First-principles data

| Compound | Symmetry | Case | Functional | Remark | Work function Φ [eV] |
|---|---|---|---|---|---|
| 2 ML of pseudomorphic Mo on W(110) | - | - | PBEsol | the added element's arrangement is assumed | 4.6 |
| Al3V(112) surface | #139 | axes: 3.8 × 3.8 × 8.3 Å | r2SCAN+rVV10//rev-vdW-DF2 | not checked against measurements | 4.5 |
| Rh2Si | Pnma | (100) surface, outer planes as cut: Si/Si/Rh/Rh at depths of 0.0/0.3/0.7/1.4 Å, axes: 5.5 × 3.9 × 7.4 Å | rev-vdW-DF2 | not checked against measurements | 4.9 |
| palladium(110) | - | - | PBEsol | - | 5.0 |